Simulation summary

Within rev-vdW-DF2, the reaction Si2H6* → SiH3SiH2* + H* on Si-terminated TiSi(210) (axes b < c < a) (remark: the barrier may be far too high, as the path may not begin at the reactant's lowest pose) is found to have a transition-state Si–H bond length for the bond being broken of 2.07 Å, a magnitude of the imaginary frequency at the transition state in the rigid-slab approximation of 628 1/cm, a transition-state net Bader charge of the adsorbate of -0.77 e and a ZPE(TS) − ZPE(reactant state) of -0.11 eV.